Simulation summary

Crystal, Space group, Case, Functional, Remark, Result
(100)-oriented Nb4HfN5 surface, I4/m, t_film = 14.1 Å, rev-vdW-DF2, doubtful: it includes the strain energy of another functional's geometry, surface formation energy 2.08 J m⁻²
SnTa2O6, C2/m, -, MACE-MPA-0 (machine-learned potential), -, G_Hill 45.66 GPa; aggregate Young's modulus Y (VRH) 119.8 GPa; VRH Poisson's ratio 0.312; aggregate compressional wave velocity V_P 4.848 km s⁻¹; polycrystalline transverse sound velocity 2.534 km s⁻¹; θ_D^el 342.5 K
aluminum trichloride, R-3, "ultrathin sheet, 4-layer", HSE06+D3, -, mean nearest-neighbour distance 2.319 Å; separation of the outermost nuclei along the surface normal 20.77 Å; avg. interlayer spacing 6.042 Å
Ga5InPSb5, P3m1, "zinc-on-gallium substitution (site 1 of 5), 1-in-20 replacement", LDA, doubtful, M_tot per cell 0.000 Bohr magnetons; largest on-site spin moment 0.000 Bohr magnetons